fcc Cu (110) grown on cubic CdS (110) was studied in r2SCAN+rVV10, where its shortest interfacial contact distance equals 2.23 Å and its interfacial dipole energy equals -0.34 eV.
Within r²SCAN, the crystalline TaC/amorphous HfO2 interface (remark: a learned potential made the glass; this method failed its lab check) is found to have an eWF of 3.866 eV.
Within r2SCAN+rVV10 with HSE06 band edges, monolayer WSe2 on 1T-TaSe2 (remark: this method failed a lab check: a barrier's change between two contacts, against spectra) is found to have an n-type Schottky barrier of 1.468 eV and a p-type Schottky barrier of 0.281 eV.
the ZrVSi/Si (001) interface was studied in r2SCAN with HSE06 band edges (remark: this method failed its lab check), where its n-type Schottky barrier equals -0.12 eV and its p-type Schottky barrier equals 1.24 eV.
the Au3Al/amorphous ZrO2 interface was studied in r²SCAN (remark: a learned potential made the glass; this method failed a lab check: effective work function on HfO₂), where its eWF equals 4.181 eV.
β-AlGaO3/β-Al0.5Ga1.5O3 on β-Ga2O3(−201) was studied in a dielectric-dependent hybrid + SOC, where its E_c(β-Al0.5Ga1.5O3) - E_c(β-AlGaO3) equals -0.492 eV, its calculated bandgap of β-AlGaO3 equals 6.054 eV and its calculated bandgap of β-Al0.5Ga1.5O3 equals 5.409 eV.
monolayer h-BN on TaC(100) was studied in r2SCAN+rVV10 with HSE06 band edges, where its n-type Schottky barrier equals 1.986 eV and its p-type Schottky barrier equals 3.635 eV.
crystalline TaWN2 on amorphous ZrO2 with 2 O/nm² between them was studied in r²SCAN (remark: a learned potential made the glass; this method failed its lab check), where its eWF equals 4.707 eV.
Pt on amorphous HfSiO4 was studied in r2SCAN with HSE06 band edges (remark: a learned potential made the glass; doubtful), where its p-type Schottky barrier equals 3.464 eV.
the largely disordered NiTa/amorphous HfO2 interface, interfacial oxygen 2 nm⁻² was studied in r²SCAN (remark: a learned potential made the glass), where its metal work function after separation from the dielectric equals 4.247 eV and its unrelaxed W_sep equals 3.265 J/m^2.
Within r2SCAN with hybrid band edges, amorphous Hf0.9Lu0.1O1.95 on Si (remark: a learned potential made the glass; this method failed its lab check) is found to have a CBO (Hf0.9Lu0.1O1.95 minus Si) of 1.432 eV and a VBO (barrier for holes from Si into Hf0.9Lu0.1O1.95) of 3.639 eV.
Within r2SCAN+rVV10, the Sb (0001)/anatase-type TiO2 (101) interface (remark: this method failed a lab check: a work of adhesion's change between two substrates) is found to have a W_sep of 0.34 J/m^2, a min(W_sep, 2γ_metal) of 0.34 J/m^2 and an angle of contact of 83 °.
Within r2SCAN with hybrid band edges, amorphous AlO1.09N0.27 on 1L WS2 (remark: a learned potential made the glass; this method failed its lab check) is found to have a CBO (AlO1.09N0.27 minus WS2) of 1.687 eV and a VBO (barrier for holes from WS2 into AlO1.09N0.27) of 2.151 eV.
Within r2SCAN+rVV10, In(101) on BeAl2O4(100) (olivine structure) (remark: this method failed a lab check: a work of adhesion's change between two substrates) is found to have a W_sep of 1.20 J/m^2, a min(W_sep, 2γ_metal) of 1.03 J/m^2 and an angle of contact of 0 °.
hexagonal WN (10-10) grown on tetragonal BaZrN2 (001) was studied in r2SCAN+rVV10, where its shortest interfacial contact distance equals 3.10 Å and its interfacial dipole energy equals 2.67 eV.
Within r2SCAN+rVV10, tetragonal MoO2 (100) grown on orthorhombic Si2CN4 (100) is found to have a shortest interfacial contact distance of 1.62 Å and an interfacial dipole energy of -0.49 eV.
Within r2SCAN+rVV10, 1L phosphorene in contact with HfN (100) is found to have an unrelaxed work of adhesion of 1.746 J/m^2, an equilibrium interlayer distance d_eq of 2.839 Å, a work function Φ of the contact of 2.278 eV and a vacuum level (VL) shift due to the added sheet of 1.989 eV.
Within r2SCAN+rVV10 with HSE06 band edges, tetragonal MgSiAs2 (001)/tetragonal Ba2SnO4 (001) is found to have an E_v(MgSiAs2) - E_v(Ba2SnO4) of 3.11 eV and an E_c(MgSiAs2) - E_c(Ba2SnO4) of 0.44 eV.
the Cd (0001)/YTaO4 (−111) interface was studied in r2SCAN+rVV10 (remark: this method failed a lab check: a work of adhesion's change between two substrates), where its W_sep equals 0.45 J/m^2, its min(W_sep, 2γ_metal) equals 0.45 J/m^2 and its angle of contact equals 92 °.
tetragonal Mo5Si3 (110) grown on TiO2 (100) (P42/mnm) was studied in r2SCAN+rVV10 (remark: this method failed a lab check: work of separation), where its W_sep equals 1.50 J/m^2.
Within r2SCAN+rVV10, the Ni (111)/MoN (0001) interface is found to have a W_sep of 3.63 J/m^2, a min(W_sep, 2γ_metal) of 3.63 J/m^2, an angle of contact of 62 ° and an interlayer distance at the interface of 1.24 Å.
Within r2SCAN+rVV10, Pa-3 RuTe2(111) on P63/mmc MoSe2(0001) is found to have a W_sep of 0.40 J/m^2, a shortest interfacial contact distance of 3.45 Å and an interfacial dipole energy of 0.04 eV.
Within r2SCAN+rVV10 with HSE06 band edges, P21 HfZrO4(001) [ferroelectric hafnia (100)] on Ia-3 Lu2O3(100) is found to have an E_v(HfZrO4) - E_v(Lu2O3) of -0.78 eV and an E_c(HfZrO4) - E_c(Lu2O3) of -0.77 eV.
cubic Nb3Ge (110) deposited on cubic La2Hf2O7 (110) was studied in r2SCAN+rVV10 with HSE06 band edges (remark: this method failed a lab check: a barrier's change between two metals on one substrate), where its n-type Schottky barrier equals 1.73 eV and its p-type Schottky barrier equals 4.18 eV.